| Crystal | Space group | System | Functional | Remark | Result |
|---|---|---|---|---|---|
| α-cristobalite SiO₂(101) surface with 4.9 single silanol groups per nm² | - | band of the Si-O stretch of OH bonded to Si (mixed with the bend of OH bonded to Si; motion of the slab's own bonds; 5 modes per cell) at the reacting site before the step O-H* + Hf(NEt2)4 → O-Hf(NEt2)3* + HNEt2, cell area 1.6 nm² | r²SCAN+rVV10 | such values missed their lab check in r2SCAN+rVV10 | intensity-weighted band centre (harmonic) 915 1/cm; harmonic frequency with H replaced by D 873 1/cm |
| amorphous Ga2O3 | - | O atom (bonded to 4 Ga at 1.96 to 2.11 Å), defect-free, quenched sample 7 | LAK on r²SCAN geometries | such values missed their lab check; a learned potential made the glass | nuclear quadrupole coupling constant C_Q of ¹⁷O -1.17 MHz |
| layered hexagonal (held flat) AlN with O on 6.25% of the anion sites and compensating vacancies on 2.08% of the cation sites | - | clamped to the wurtzite phase's (0001) plane at 0% biaxial strain, Al47N45O3 cell | r²SCAN+rVV10 | - | effective coordination number around Al 3.6; mean bond length around Al 1.821 Å; effective coordination number around N 3.6; mean bond length around N 1.824 Å; effective coordination number around O 2.3; mean bond length around O 1.772 Å |
| reaction Rh(EtCp)(chd)* → Rh(cyclo[CH2CHCHCHCHCH])(EtCp)* + H* on Rh(100) | - | chd: 1,3-cyclohexadiene | harmonic transition-state theory on rev-vdW-DF2 | this method missed its lab check on barriers; a lower path, on which other bonds change too, may exist | 200 °C forward rate constant, log10(k/s⁻¹) 2.8; 300 °C forward rate constant, log10(k/s⁻¹) 4.5; 400 °C forward rate constant, log10(k/s⁻¹) 5.7; log₁₀ of the surface reaction probability per collision from the gas phase at 300 °C 0.0 |
| polar orthorhombic HfO₂ (space group 29) with cation-site La at 12.5% and compensating O vacancies on 3.12% of the O sublattice | - | film orientation (001), biaxial strain 0%, one Hf₂₈La₄O₆₂ SQS, switching path: uniform, via Pbcm, oxygen through the cation planes | r²SCAN+rVV10 | includes an atom's hop to another site | saddle-point volume per cation site 34.30 Å^3; computed band-gap energy (at the transition state) 3.5 eV |
| monoclinic HfO2 | P21/c | Ba on Hf's site next to Sn on Hf's site, charge -1, spin 1/2, about C1 symmetry, nucleus: O with 1 Sn at 1.99 Å, 1 O at 2.04 Å, 2 Hf at 2.08 to 2.85 Å and 1 Ba at 2.48 Å, 2.04 Å from the atom with the most spin | hybrid DFT (HSE06) | - | smallest-magnitude principal value of the ¹⁷O hyperfine tensor 0.17 MHz; principal component of A(¹⁷O) with the second-largest magnitude -1.00 MHz; ¹⁷O HFC principal value A_ii (greatest in magnitude) -215 MHz; core contribution to the ¹⁷O Fermi contact term 61.7 MHz |
| In₀.₅Ga₀.₅As(110) (clean surface) | - | etch step CHF3(g) → CHF2 (on 1 As) + F (on 1 Ga) (CHF3 breaking its C-F bond), 1.46 nm² surface cell | transition-state theory on HSE06-D3(BJ)//r²SCAN+rVV10 | not checked against measurements; the alloy is an ordered stand-in | log10 reaction rate (s⁻¹ per free site, from gas, 1 Torr, 25 °C) -17.9; log10 reaction rate (s⁻¹ per free site, from gas, 1 Torr, 250 °C) -9.5; log10 reaction rate (s⁻¹ per free site, from gas, 1 Torr, 600 °C) -4.8; base-10 logarithm of the first-order rate constant in s⁻¹ for reaction of the adsorbed reactant at 25 °C -11.6; base-10 logarithm of the first-order rate constant in s⁻¹ for reaction of the adsorbed reactant at 250 °C -1.6; base-10 logarithm of the first-order rate constant in s⁻¹ for reaction of the adsorbed reactant at 600 °C 3.7 |
| H interstitial in 1:4:1 (In:Ga:Zn) amorphous In-Ga-Zn oxide | - | sample #8, 174 atoms | HISS + transition-state theory with r²SCAN prefactors | a learned potential made the glass; the activation energy is too high, to judge by measurements | log D (base 10, D in cm²/s) at 100 °C with E_F pinned at the CBM and trapping in the -1 charge state -23.6; log D (base 10, D in cm²/s) at 200 °C with E_F pinned at the CBM and trapping in the -1 charge state -18.7; log D (base 10, D in cm²/s) at 300 °C with E_F pinned at the CBM and trapping in the -1 charge state -15.5 |
| a 2-atom Zn cluster on bare ZrN(100) | - | lowest heaped or upright form | r²SCAN+rVV10 | the program warned about an electronic state; the heaped form may be barely stable, or a saddle | minimum intra-cluster Zn-Zn bond length 2.66 Å; min. distance to a surface zirconium atom 2.87 Å; Q_Bader of the cluster -0.19 e; net Hirshfeld spin moment of the cluster 0.0 μ_B; binding energy of the cluster to the surface, relative to the free cluster in the same frozen geometry (positive if bound) 0.73 eV |
| Y on Ta's site in amorphous Ta40W35Si25 | - | mean over sites | RPBE on r²SCAN geometries | not checked against measurements; a learned potential made the glass; only 2 sites gave a value | formation energy of the substitutional atom, bulk Y and Ta references 1.34 eV |
| the aqueous cleavage of the Ta-O bond of TaO(OH)2-OTaO(OH)2 (a cluster model of Ta2O5) by HF2⁻ | - | no further explicit waters, etchant at 1 mol/L, a path on which the metal first binds the new group | ωB97M-V/C-PCM//B3LYP-D4 | this method missed its lab check; the change with temperature is unreliable; rough, as its top isn't a saddle; the metal has fewer neighbors than in many solids, so may react far more easily than its film; the metal may hold too few waters; with so few waters the barrier may be far off; ωB97M-V's barriers on metals are below measured ones; forms with a further bridge, which can be much lower, were left out | common logarithm of the transition-state theory (TST) rate per bond per second in 1 molar etchant at 80 °C 3.1 |
| polar orthorhombic (Pca21) Hf0.5Zr0.5O2 with La on 3.12% of the cation sites and H on 1.56% of the anion sites | - | stress-free, one quasi-random Zr16Hf15LaO63H cell, single domain, axis 1 the long one and 3 along the polarization as counted from fluorite | r²SCAN+rVV10 | not checked against measurements | piezoelectric coefficient e33 -1.55 C m⁻²; piezoelectric coefficient e31 -1.63 C m⁻²; piezoelectric coefficient e32 -1.64 C m⁻²; piezoelectric coefficient e15 -0.25 C m⁻²; piezoelectric coefficient e24 0.64 C m⁻² |